DFT results

Compound  Space group  Case  Method  Remark  Result  experimental value
Ge₄SSe₃  Pm, No. 6  [100] axis strained uniaxially by +2%  r2SCAN+rVV10  -  strain energy 0.546 meV per atom; tension-positive uniaxial stress 0.462 GPa  -
beta-lithium orthovanadate  -  [010] axis strained uniaxially by -1.6%  GGA-PBE  -  strain energy 0.859 meV per atom; tension-positive uniaxial stress -1.420 GPa  -
HgZn₄S₄Se  R3m, No. 160  -  MACE-MPA-0 (machine-learned potential)  -  min. optical phonon freq. at Γ (imag. as negative) 29.57 cm⁻¹  -
Ru2Ge3  P-4c2  -  HSE06@PBE  -  calculated energy gap 0.81 eV  band gap = 0.34 eV (tetragonal high-temperature phase, high-temperature phase, gap derived from resistivity, resistivity vs temperature)
PdIn  P3m1, No. 156  -  GGA-PBE  -  density 9.191 g/cm^3; mean NN distance 2.718 Å; lattice parameter a 3.267 Å; cell parameter along the c axis 8.651 Å; average Pd-site bond length (12 nearest neighbors) 3.017 Å  -
BaRu₂As₂  I4/mmm, No. 139  pressurized to 20 GPa  RPBE  -  density of states N(E) averaged over approximately E_F ± 0.2 eV 0.377 states/eV per atom  -
zinc-blende mercury selenide  F-43m, No. 216  biaxial ε_∥ = +3%, (001) plane  GGA-PBE  -  min. optical phonon freq. at Γ (imag. as negative) 104.5 cm⁻¹  -
TaNbP₄  Cm, No. 8  [100] axis strained uniaxially by +1.2%  AM05  -  mean atomic volume 15.6 A^3/atom  -
GaVCSi  P3m1, No. 156  -  vdW-DF-cx  -  density of states N(E) averaged over approximately E_F ± 0.2 eV 0.638 states/eV per atom; mean Fermi velocity ⟨v_F⟩ 2.675 10⁵ m/s; spin polarization ratio near the Fermi energy 33.71 %; highest spin moment of any atom 0.421 μ_B  -
Ta₂W₃VC₆  Cm, No. 8  biaxial ε_∥ = -3%, (010) plane  r²SCAN  -  density of states N(E) averaged over approximately E_F ± 0.4 eV 0.491 states/eV per atom; strain energy 48.59 meV per atom; average in-plane stress (tensile positive) -25.34 GPa  -
fluorite-type PtSn₂  Fm-3m, No. 225  -  revPBE  -  density of states N(E) averaged over approximately E_F ± 0.2 eV 0.365 states/eV per atom  -
SiO2  P6322  at 2 GPa  BLYP  -  calculated energy gap 5.48 eV  SiO2 (amorphous, fused silica) at ambient pressure: band gap = 9.0 eV (298 K)
RhCuAl₂  P2/m, No. 10  -  MACE-MPA-0 (machine-learned potential)  -  mean atomic volume 13.8 A^3/atom  -
Pb4SSe2Te  Cm  +0.75% biaxial strain in the (100) plane  MACE-MPA-0 (machine-learned potential)  -  mean atomic volume 31.0 A^3/atom  -
Sc₂BN₃  P6₃mc, No. 186  -  GGA-PBE  doubtful: it includes the strain energy of another functional's geometry  formation energy per atom -0.96 eV/atom  -
Sr₂TiSnO₆  P4/m, No. 83  using the Sr₂HfSnO₆ cell parameters  GGA-PBE  -  m_h* (harmonic average over directions) 1.202 mₑ  -
LaHg2  P6/mmm  -  r²SCAN  -  density of states N(E) averaged over approximately E_F ± 0.2 eV 0.714 states/eV per atom; mean Fermi velocity ⟨v_F⟩ 5.240 10⁵ m/s  -
YAlO₃ (yttrium orthoaluminate)  R-3, No. 148  -  SevenNet-0 (machine-learned potential)  without LO-TO splitting  highest-frequency Γ mode without LO–TO splitting 655 cm⁻¹  -
rock-salt tin monophosphide  Fm-3m, No. 225  -4.5% uniaxial deformation along [001], cell otherwise fixed  MACE-MPA-0 (machine-learned potential)  -  strain energy 29.25 meV per atom; tension-positive uniaxial stress -10.68 GPa  -
VWCr₂N₂  P4mm, No. 99  -  PET-OMat-S (machine-learned potential)  -  c44 118.9 GPa; polycrystalline Poisson's ratio ν (Hill average) 0.277; polycrystalline longitudinal elastic wave velocity v_l 7.130 km s⁻¹; speed of sound (shear waves, polycrystal) 3.962 km s⁻¹; elastic Debye temperature θ_D 604.6 K  -
MgCdSe₂  P3m1, No. 156  -  DFT-LDA  -  bulk modulus 54 GPa  -
ZrMoPd6  Pmm2  on the lattice of ZrMoNi6  LAK  -  density of states N(E) averaged over approximately E_F ± 0.2 eV 0.489 states/eV per atom  -
Mg3ZnO4  Cmmm  +2.4% biaxial strain in the (001) plane, other dimensions held  GGA-PBE  -  ε_s 18.6  -
CaLa₂Se₄  I-42d, No. 122  -  PET-MAD-S 1.6 (machine-learned potential)  -  bulk modulus 55 GPa  -
ScAlN2  Cm  -  r²SCAN  -  mean atomic volume 12.1 A^3/atom  -
NbCo₂Cu  P3m1, No. 156  -  PW91  -  density of states N(E) averaged over approximately E_F ± 0.2 eV 0.875 states/eV per atom; mean Fermi velocity ⟨v_F⟩ 3.193 10⁵ m/s; spin polarization ratio near the Fermi energy -47.95 %; highest spin moment of any atom 1.663 μ_B  -
VRuO₄  Cmmm, No. 65  using the NbRuO₄ cell parameters  r²SCAN  -  density of states N(E) averaged over approximately E_F ± 0.2 eV 0.456 states/eV per atom; spin polarization ratio near the Fermi energy -43.25 %; highest spin moment of any atom 1.464 μ_B  -
cubic BaTiO3  Pm-3m  +1.5% uniaxial strain along [111]  PET-OMAD-S (machine-learned potential)  -  strain energy 2.579 meV per atom; tension-positive uniaxial stress 4.336 GPa  -
KO₃Br  R3m, No. 160  biaxial ε_∥ = -3%, (0001) plane  PBEsol+D3  doubtful: it relaxed to a cell whose proportions differ from the given one's by over 8%  m_h* (harmonic average over directions) 0.748 mₑ; strain energy 6.059 meV per atom; average in-plane stress (tensile positive) -2.184 GPa  -
rutile SnO2  P42/mnm  +0.8% biaxial strain in the (001) plane  PET-MAD-S 1.6 (machine-learned potential)  -  strain energy 1.503 meV per atom; average in-plane stress (tensile positive) 2.457 GPa  -
W₃MoSe₈  Imm2, No. 44  biaxial ε_∥ = -2.25%, (010) plane  PBE+D3(BJ)  -  calculated lowest direct band-gap energy E_dir 1.050 eV  -
TaNb₄N₅  Cm, No. 8  [001] axis strained uniaxially by -3%  r²SCAN  -  calculated energy gap 0.00 eV  -